Computed values

When an O atom (bonded to 1 In and 1 Ga; 2.58 Å from the defect) at interstitial H (charge -1; as H on metal; nearest metals In at 1.9 Å, In at 2.0 Å, Ga at 3.2 Å, Ga at 3.2 Å and In at 3.5 Å) in a-InGaO (In:Ga = 1:2) is calculated with DFT-r2SCAN (remark: not checked against measurements; a learned potential made the glass; usually not the lowest form at this charge; includes a lasting rearrangement of the glass; without the cell's charged background, about 0.2 eV higher per unit of positive charge; with the core hole its sign may differ), the O 1s binding energy shift in the initial-state approximation, relative to the O mean in the pristine film is -0.95 eV and the initial-state O 1s core-level shift (CLS) from the same atom's binding energy in the pristine structure is 0.01 eV.
When an O vacancy with added 2 F near the interface of SiO2 on Si0.75Ge0.25(001) strained to Si (1.8 Å into the amorphous SiO2 from interface 1) is calculated with DFT-r2SCAN (remark: one site in one model; shallow levels aren't counted; its depth differs with its charge), the stable charge state for E_F from E_V to E_C in Si0.75Ge0.25 is 0.00 e.
We ran DFT-r2SCAN on a Ga atom (neighbours O at 1.81, 1.85 and 1.92 Å; nearest metal Zn at 3.00 Å; 2.37 Å from the defect) with the most spin in its sphere at an O vacancy holding one H (charge 0; as H on metal; the missing O was bonded to 1 In and 2 Ga; nearest metals Ga at 1.7 Å, In at 2.2 Å, Ga at 2.4 Å, Ga at 3.4 Å and Ga at 3.8 Å) in amorphous In-Ga-Zn-O (In:Ga:Zn = 2:3:1) (remark: a learned potential made the glass; this form is never the stable one in HSE06) and found that its s-orbital spin population in the atom's PAW sphere is 0.087 electrons, its on-site p spin magnetisation within the PAW radius is 0.096 electrons and its d-orbital spin population in the atom's PAW sphere is 0.012 electrons.
We ran r²SCAN on HSE06 geometries on an O monovacancy neighboring a Li atom occupying a Ga lattice site in monoclinic Ga2O3 (charge +1, spin 1/2, on the Ga site with 4 O at a mean 1.84 Å and the O site with 3 Ga at a mean 1.91 Å, about C1 symmetry, nucleus: O with 3 Ga at 1.86 to 1.90 Å, 2.9 Å from the atom with the most spin) and found that its quadrupolar coupling constant χ of oxygen-17 is 5.83 MHz and its spin density integrated over the atom's Voronoi cell is 0.036 electrons.
When interstitial Ni in zinc-blende AlAs [F-43m] (neutral) is calculated with PBEsol (partly with r²SCAN force constants) + T-matrix (remark: not checked against measurements; rough, as an atom is too loosely held to be harmonic), the lowest frequency of resonant phonon scattering, identified from phase shifts, sharp or broad is 1.5 THz.
We ran DFT-r2SCAN on a self-supporting film (orientation (100), thickness 0.8 nm) of Cu-Al compound CuAl2 [#140] (8 atomic layers, both faces Al-terminated and cut 1.09 Å above the next Al layer, with 3.5 O atoms/nm² adsorbed in an ordered layer on the top face, 300 K, current along [001]) (remark: not checked against measurements; partly reconstructed from the ideal cut) and found that its ballistic conductance per unit width at E − E_F = -0.2 eV is 5.33 G₀/nm, its ballistic conductance per unit width at E − E_F = -0.1 eV is 4.67 G₀/nm, its ballistic conductance per unit width at E − E_F = +0.1 eV is 5.20 G₀/nm and its ballistic conductance per unit width at E − E_F = +0.2 eV is 5.03 G₀/nm.
When an In atom (neighbours O at 2.10, 2.12, 2.14, 2.22, 2.24 and 2.32 Å; nearest metal In at 3.07 Å; 2.73 Å from the defect) at interstitial H (charge +1; as a hydroxyl; nearest metals Zn at 2.4 Å, Ga at 2.4 Å, In at 2.6 Å, In at 2.6 Å and In at 2.7 Å) in amorphous In-Ga-Zn-O (In:Ga:Zn = 1:2:1) is calculated with DFT-r2SCAN (remark: such values missed their lab check, which had only other elements; a learned potential made the glass; the sign means little, as η is near 1), the ¹¹⁵In quadrupole coupling C_Q (eQV_zz/h) is 200 MHz and the electric field gradient asymmetry parameter is 0.97.
We ran r²SCAN on HSE06 geometries on a Cl atom occupying an O lattice site neighboring an Al atom occupying a Zr lattice site in monoclinic O2Zr [#14] (charge +1, spin 1/2, on the O site with 3 Zr at a mean 2.09 Å, about C1 symmetry, nucleus: Cl with 1 Al at 2.31 Å, 2 Zr at 2.52 to 2.55 Å and 1 O at 2.63 Å, part of the defect, 2.63 Å from the atom with the most spin) (remark: this charge is never the stable one; the isotropic part lacks core polarization; in a test radical the isotropic part was over 25% off the all-electron value) and found that its Fermi contact term for ³⁵Cl is 11.5 MHz and its A_aniso(³⁵Cl) (A∥ = A_iso + 2A_aniso) is 11.9 MHz.
We ran transition-state theory with Eckart tunneling on PBE0-D3(BJ)//ωB97X-D3(BJ) on the abstraction reaction Al(C2H5)3 + H → Al(CH3CH)(C2H5)2 + H2 in the gas phase and found that its decadic logarithm of the reaction rate constant in cm³ per molecule per second at 100 °C in the high-pressure limit is -10.9, its decadic logarithm of the reaction rate constant in cm³ per molecule per second at 200 °C in the high-pressure limit is -10.7, its decadic logarithm of the reaction rate constant in cm³ per molecule per second at 300 °C in the high-pressure limit is -10.6 and its decadic logarithm of the reaction rate constant in cm³ per molecule per second at 400 °C in the high-pressure limit is -10.5.
When C on O's site next to F on O's site in bixbyite In2O3 [Ia-3] (charge -1, C1 symmetry, local vibrational mode: the highest of 3) is calculated with DFT-r2SCAN, the fractional contribution of the defect's carbon atom to the kinetic energy of the mode is 0.92 and the vibration angle of the defect's C atom from a ⟨100⟩ direction is 23 °.
We ran DFT-r2SCAN on InAs (indium arsenide) [#216] (in tension along [210], other stresses relaxed) (remark: not checked against measurements) and found that its engineering tensile strain at peak stress is 24 %.
We ran HSE06-D3(BJ)//r²SCAN+rVV10 on the reaction O-H* + O-Ga(OH)2* → (O)2Ga(OH)* + H2O (condensation; following O-H* + GaMe3 → O-GaMe2* + CH4 and then O-GaMe2* + H2O → O-GaMe(OH)* + CH4 and then O-GaMe(OH)* + H2O → O-Ga(OH)2* + CH4; the grafted Ga is bonded to one O and one OH of the surface) on hydroxylated α-Al2O3(0001), with 15.3 bridging OH per nm² (1.37 nm² cell) and found that its calculated E_gap (thin slab, incl. surface states, before reaction) is 5.60 eV, its vacuum-referenced highest occupied level of the unreacted slab is -6.51 eV, its lowest unoccupied energy level of the starting slab with respect to vacuum is -0.91 eV, its calculated transition-state bandgap of the thin slab with surface states included is 5.95 eV, its calculated thin-slab E_g including surface states after reaction and desorption of any gaseous byproduct is 5.77 eV and its top of the slab's occupied states referenced to vacuum after the step once any gaseous product has left is -6.81 eV.